{"compound": "bare Ru(0001)", "system": "reaction [C2H3O2]* + Ru(EtCp)(NC4H4) → EtCp* + [C2H3O2]Ru(NC4H4)* (Ru(EtCp)(NC4H4) = (ethylcyclopentadienyl)(pyrrolyl)ruthenium) at a full inhibitor layer of acetic acid (bound by AcOH → C2H3O2* + ½ H2; 7.6 per nm²), 1.57 nm² cell, gas at 10 Pa", "method": "transition-state theory on r2SCAN+rVV10", "remark": "not checked against measurements; from a constrained structure, not a true saddle; with estimated vibrations", "log10 of the prefactor of the reaction from the adsorbed state in s⁻¹ (250 °C)": 12.9, "log10 of the rate constant of the reaction from the adsorbed state in s⁻¹ (250 °C)": -61.1}
{"compound": "TiNi2Cu", "space_group": "Pmmn", "system": "(001) top surface, in-plane current perpendicular to [100], single crystal, fully diffuse surfaces, setting with a < b", "method": "r2SCAN + a Boltzmann size-effect model", "remark": "not checked against measurements; its bulk resistivity comes from a calculation that missed its lab check", "thin-film resistivity at 295 K (5 nm thick) [μΩ cm]": 19.3, "thin-film resistivity at 295 K (10 nm thick) [μΩ cm]": 15.9, "thin-film resistivity at 295 K (20 nm thick) [μΩ cm]": 14.1}
{"compound": "gaseous TiMe⁻", "system": "triplet, anion of: methyltitanium", "method": "B2GP-PLYP-D3(BJ)//ωB97X-D3(BJ)", "remark": "the singlet is spin-contaminated, so the true gap is probably about twice this", "electronic energy of the singlet relative to the triplet [eV]": 0.50}
{"compound": "Bi–Cl bond in gas-phase BiCl", "method": "B2GP-PLYP-D3(BJ)//ωB97X-D3(BJ)", "remark": "not checked against measurements", "bond dissociation energy at 0 K [eV]": 3.06}